Simulation summary

formula; space group; case; method; result
PtNiSi2; Pmn21; (100) surface, 7.0 Å film; PBEsol; "average nearest-neighbor distance ⟨d_NN⟩ 2.303 Å; z_max − z_min of the slab's atomic positions 5.262 Å; minimum distance between any two atoms 2.229 Å"
hcp Ni; P63/mmc; (0001) surface, 6.0 Å film; PBEsol; "average nearest-neighbor distance ⟨d_NN⟩ 2.432 Å; z_max − z_min of the slab's atomic positions 3.961 Å; minimum distance between any two atoms 2.432 Å"
body-centered cubic wolfram; -; (111) surface plane, d_slab = 3.6 Å; PBEsol; "average nearest-neighbor distance ⟨d_NN⟩ 2.487 Å; z_max − z_min of the slab's atomic positions 2.317 Å; minimum distance between any two atoms 2.317 Å"
ZnGeN2; P21/c; (010) surface, 9.6 Å film; PBEsol; "average nearest-neighbor distance ⟨d_NN⟩ 1.861 Å; z_max − z_min of the slab's atomic positions 8.092 Å; minimum distance between any two atoms 1.745 Å"
ε-gallium monotelluride; P-6m2, No. 187; freestanding sheet, 1L; PBE+D3(BJ); "average nearest-neighbor distance ⟨d_NN⟩ 2.563 Å; distance between the outermost atomic planes 5.002 Å; a 4.084 Å"
BiSbBr6; -; freestanding sheet; PBE; "average nearest-neighbor distance ⟨d_NN⟩ 2.857 Å; distance between the outermost atomic planes 3.334 Å; a 7.300 Å; mean bond length at the Br site for 2-fold coordination 2.878 Å"
KLaTi2O6; I-42m, No. 121; (100) surface plane, d_slab = 8.3 Å; PBE; "average nearest-neighbor distance ⟨d_NN⟩ 2.015 Å; z_max − z_min of the slab's atomic positions 7.611 Å; minimum distance between any two atoms 1.779 Å"
BiInSe2Te; R3m; sheet, 1 layer; PBE+D3(BJ); "average nearest-neighbor distance ⟨d_NN⟩ 2.874 Å; distance between the outermost atomic planes 6.796 Å; a 4.142 Å"
Sb4Se3Te3; Pm, No. 6; freestanding sheet, 1L; PBE+D3(BJ); "average nearest-neighbor distance ⟨d_NN⟩ 2.873 Å; distance between the outermost atomic planes 7.375 Å; a 4.119 Å; unit-cell edge length b 7.133 Å"
scheelite-type AgO4I; -; (001) surface plane, d_slab = 5.8 Å; PBEsol; "average nearest-neighbor distance ⟨d_NN⟩ 1.885 Å; z_max − z_min of the slab's atomic positions 4.903 Å; minimum distance between any two atoms 1.791 Å"
PbCdS2; R-3m, No. 166; (10-10) surface plane, d_slab = 6.9 Å; PBEsol; "average nearest-neighbor distance ⟨d_NN⟩ 2.577 Å; z_max − z_min of the slab's atomic positions 6.549 Å; minimum distance between any two atoms 2.473 Å"
trigonal tellurium; P3121, No. 152; (0001) surface plane, d_slab = 15.9 Å; LDA; "average nearest-neighbor distance ⟨d_NN⟩ 2.843 Å; z_max − z_min of the slab's atomic positions 13.10 Å"